DFT results

r2SCAN with a full core hole gives an O atom (neighbours Ga at 1.81 Å (which has 4 O), Ga at 1.84 Å (4 O), Ga at 2.16 Å (5 O)) in amorphous Ga2O3 (defect-free, quenched sample 7, 1 eV broadening, energy scale calibrated to ZnO's measured peak) (remark: not checked against measurements; a learned potential made the glass) a X-ray absorption cross-section σ at O K-edge peak 1 of 3 of 1.05 Mb, a X-ray absorption cross-section σ at the 2nd of 3 O K-edge peaks of 0.89 Mb and an O K-edge XAS peak height (absolute cross section, 3rd of 3 peaks) of 0.45 Mb.
r2SCAN with half a core hole gives an O atom (neighbours In at 2.10 Å (which has 5 O), In at 2.12 Å (6 O), In at 2.16 Å (6 O), In at 2.24 Å (6 O)) in amorphous In-Ga-Zn oxide (In:Ga:Zn = 4:1:1) (defect-free, quenched sample 2, 1 eV broadening, energy scale calibrated to ZnO's measured peak) (remark: not checked against measurements; a learned potential made the glass) a X-ray absorption cross-section σ at O K-edge peak 1 of 4 of 0.91 Mb, a X-ray absorption cross-section σ at the 2nd of 4 O K-edge peaks of 0.76 Mb, an O K-edge XAS peak height (absolute cross section, 3rd of 4 peaks) of 1.21 Mb and a σ_peak (O K-edge, peak 4 of 4) of 0.39 Mb.
r2SCAN with half a core hole gives an O atom (of a hydroxyl; neighbours Ga at 1.85 Å (which has 4 O), Zn at 2.18 Å (5 O); H at 0.972 Å; 0.97 Å from the defect) at interstitial H (charge +1; as a hydroxyl; nearest metals Ga at 2.4 Å, Zn at 2.5 Å, Ga at 3.1 Å, In at 3.2 Å and Zn at 3.7 Å) in amorphous phase of In-Ga-Zn-O with 3:2:1 cation stoichiometry (1 eV broadening, energy scale calibrated to ZnO's measured peak) (remark: not checked against measurements; a learned potential made the glass) an O K-edge peak absorption cross section (single peak) of 1.42 Mb.
r2SCAN with a full core hole gives an O atom (neighbours Ga at 1.85 Å (which has 4 O), Zn at 1.88 Å (4 O), In at 2.09 Å (5 O)) in amorphous phase of In-Ga-Zn-O with 1:2:1 cation stoichiometry (defect-free, quenched sample 8, rearranged to a lower form, 1 eV broadening, energy scale calibrated to ZnO's measured peak) (remark: not checked against measurements; a learned potential made the glass) a X-ray absorption cross-section σ at O K-edge peak 1 of 4 of 1.13 Mb, a X-ray absorption cross-section σ at the 2nd of 4 O K-edge peaks of 0.87 Mb, an O K-edge XAS peak height (absolute cross section, 3rd of 4 peaks) of 0.57 Mb and a σ_peak (O K-edge, peak 4 of 4) of 0.39 Mb.